{"formula": "zinc-blende GaP", "sg": "F-43m", "case": "interstitial Ru", "xc": "DD-RSH-CAM", "remark": "a lower state may be missing; a charge may not be stable; this method missed its lab check", "minimum stable charge q_min [e]": -2}
{"formula": "monoclinic zirconium oxide", "case": "Cu_Zr", "xc": "r2SCAN with HSE06 band edges", "remark": "this method missed its lab check", "minimum stable charge q_min [e]": -3}
{"formula": "α-aluminium oxide", "sg": "R-3c, no. 167", "case": "Rh_Al", "xc": "HSE06", "remark": "a further charge may be stable", "minimum stable charge q_min [e]": -4}
{"formula": "anatase TiO2", "sg": "I41/amd", "case": "interstitial Mn", "xc": "r2SCAN with HSE06 band edges", "remark": "a lower state may be missing; a further charge may be stable", "minimum stable charge q_min [e]": 1}